Calculations on the second intermediate formed when F⁻ cleaves the Si-Si bond of SiH(SiH$_3$)$_2$-SiH$_3$ (cluster model of silicon) in water (3 further explicit waters, etchant at 1 mol/L, associative path; at this point: with the bond broken and a new group on the center) with B3LYP-D4/C-PCM yield an interatomic distance r(Si-Si) for the bond to the departing group of 3.481 Å, a length of the new Si-F bond of 1.683 Å and a ∠(new ligand–central atom–leaving group) of 162 deg.

Calculations on the intermediate in the aqueous oxidation of the Si-Si bond of SiH(OH)2-SiH3 (a cluster model of silicon) by H2O2 with HCl (3 further explicit waters, etchant at 1 mol/L, its parts already together, multistep oxidation; at this point: adduct) with B3LYP-D4/C-PCM yield an interatomic distance r(Si-Si) for the bond to the departing group of 2.357 Å.

With B3LYP-D4/C-PCM, we obtain for the intermediate in the aqueous oxidation of the Si-Si bond of SiH3-SiH3 (a cluster model of silicon) by HO2⁻ (2 further explicit waters, etchant at 1 mol/L, multistep oxidation; at this point: with the bond whole) an interatomic distance r(Si-Si) for the bond to the departing group of 2.353 Å.

Calculations on the third intermediate in the aqueous cleavage of the Si-Si bond of SiF2-Si on an edge of a ten-atom cage cut from silicon and capped with H, as on a (100) face (a cluster model of silicon) by F⁻ with NH4⁺ (3 further explicit waters, etchant at 1 mol/L, its parts already together, associative path; at this point: with the bond broken and a new group on the center) with B3LYP-D4/C-PCM yield an interatomic distance r(Si-Si) for the bond to the departing group of 4.578 Å, a length of the new Si-O bond of 1.885 Å and a ∠(new ligand–central atom–leaving group) of 35 deg.

Calculations on the first transition state in the aqueous cleavage of the Si-Si bond of SiH3-SiH3 (a cluster model of silicon) by F⁻ (2 further explicit waters, etchant at 1 mol/L, associative path; at this point: Si-F forms) with B3LYP-D4/C-PCM yield an interatomic distance r(Si-Si) for the bond to the departing group of 2.350 Å, an absolute value of the imaginary frequency of 65 cm^-1, a bond-forming Si–F distance of 2.019 Å and an attack angle relative to the bond to the leaving group of 84 deg.

Calculations on the third transition state in the aqueous cleavage of the Si-Si bond of Si(OH)-Si at a corner of a ten-atom cage cut from silicon and capped with H, as on a (111) face (a cluster model of silicon) by water (helped by H3PO4) (3 further explicit waters, etchant at 1 mol/L, associative path; at this point: 2 H transfers) with B3LYP-D4/C-PCM yield an interatomic distance r(Si-Si) for the bond to the departing group of 4.182 Å and an absolute value of the imaginary frequency of 718 cm^-1.

Calculations on the intermediate in the aqueous oxidation of the Si-Si bond of SiH2F-SiH3 (a cluster model of silicon) by ClO⁻ (3 further explicit waters, etchant at 1 mol/L, multistep oxidation; at this point: adduct) with B3LYP-D4/C-PCM yield an interatomic distance r(Si-Si) for the bond to the departing group of 2.369 Å, a length of the new Si-O bond of 1.876 Å and a ∠(new ligand–central atom–leaving group) of 85 deg.